First-principles data

When an inhibitor layer of butylphosphonic acid (bound by BuPO3H2 + OH* → PC4H10O3* + H2O) on methyl-terminated amorphous SiO2 with residual OH (2.8 Si-CH3 and 1.4 OH per nm²), a model of SiOCH (1.45 nm² periodic slab model) is calculated with optB88-vdW//r2SCAN+rVV10 (remark: r2SCAN+rVV10 missed its lab check on layers' densities and losses; another form might fill its gaps; one patch of a glass that a learned potential made; the slab may have a lower form), the reaction energy per newly adsorbed molecule as the surface density rises from 0 to 0.7 molecules/nm² is -0.73 eV and the reaction energy per newly adsorbed molecule as the surface density rises from 0.7 to 1.4 molecules/nm² is 0.27 eV.
We ran rev-vdW-DF2 on the surface reaction CH3NH2_ads → CH2NH2_ads + H_ads on NiSi(010) terminated by both Ni and Si atoms (axis convention b < a < c) (remark: not checked against measurements) and found that its reaction energy E_rxn, non-interacting separate adsorbates is -0.40 eV.
When a pair of neutral Ti and Tl atoms in vacuum (lowest electronic state identified) is calculated with scalar-relativistic r2SCAN, the highest occupied molecular orbital (HOMO) energy at r = 1.3 Å is -4.10 eV, the highest occupied molecular orbital (HOMO) energy at r = 1.4 Å is -4.14 eV, the highest occupied molecular orbital (HOMO) energy at r = 1.5 Å is -3.70 eV, the highest occupied molecular orbital (HOMO) energy at r = 1.6 Å is -3.29 eV, the highest occupied molecular orbital (HOMO) energy at r = 1.8 Å is -3.47 eV and the highest occupied molecular orbital (HOMO) energy at r = 2 Å is -3.66 eV.
We ran HSE06 on r2SCAN+rVV10 geometries on a stack of MoS2, MoS2 and WS2 (bottom to top) in AbA BcB AbA stacking (stacking order: bottom → top, anions: uppercase, in-plane lattices: strained to match) (remark: not checked against measurements) and found that its fraction of the CBM state localized on layer 2 from the bottom is 0.00 % and its fraction of the CBM state localized on layer 3 from the bottom is 0.00 %.
We ran PBE0-D3(BJ)//ωB97X-D3(BJ) on the gas-phase dissociation BH2(iPr) → BH2 + iPr (remark: not checked against measurements) and found that its bond cleavage energy at 0 K is 4.03 eV.
When a Zn atom (bonded to 4 O; 2.80 Å from the defect) at interstitial H (charge -1; as a hydroxyl; nearest metals In at 2.5 Å, Zn at 2.6 Å, In at 2.8 Å, Zn at 2.8 Å and Zn at 2.8 Å) in low-density amorphous structure of InGaZnO4 at 4.75 grams per cubic centimetre is calculated with r²SCAN (remark: such values missed their lab check; a learned potential made the glass; metals trap two of the electrons, and in HSE06 such forms are almost never as stable as charge +1; includes a lasting rearrangement of the glass), the nuclear quadrupole coupling constant C_Q of ⁶⁷Zn is -16.4 MHz and the η_Q is 0.40.
We ran harmonic transition-state theory on RPBE//rev-vdW-DF2 on the dissociation of adsorbed AlH into adsorbed Al and H on W(110) and found that its base-10 logarithm of the forward reaction rate constant in s⁻¹ at 200 °C is 12.6, its base-10 logarithm of the forward reaction rate constant in s⁻¹ at 300 °C is 12.6, its base-10 logarithm of the forward reaction rate constant in s⁻¹ at 400 °C is 12.7 and its lg(k_rev/s⁻¹) at 300 °C, site-normalised, unit coverages is 10.0.
When gaseous GeMe3(NCO) (name: (isocyanato)trimethylgermane) is calculated with ωB97M-V//ωB97X-D3(BJ) (remark: not checked against measurements; the ion is at best metastable; a dipole-bound anion wouldn't show in this basis), the electron affinity (adiabatic) is -0.74 eV.